Computed values

When LiSn4Se5 (C2/m) is calculated with r2SCAN+rVV10, the compression modulus is 51 GPa.